{"compound": "InS", "system": "point defect Ge_In in a sheet, 1 in 18", "method": "PBEsol", "remark": "doubtful", "work function [eV]": 4.55}
{"compound": "(100) Ti2PtSi2 surface", "space_group": "P4/mbm", "system": "6.2 Å film", "method": "HSE06", "remark": "doubtful: it includes the strain energy of another functional's geometry", "specific surface energy [J m⁻²]": 2.16}
{"compound": "Zn2SeTe", "space_group": "I-42d", "system": "(110) surface, 14.5 Å film", "method": "SOGGA", "valence band maximum below the vacuum level [eV]": 5.33}
{"compound": "Hg2Zn5S6Se", "space_group": "P1", "system": "neutral point defect Va_Hg (next to 2 S and 2 Se), 28-atom cell, from the pure elements", "method": "r²SCAN", "defect formation enthalpy ΔH_f [eV]": 2.14}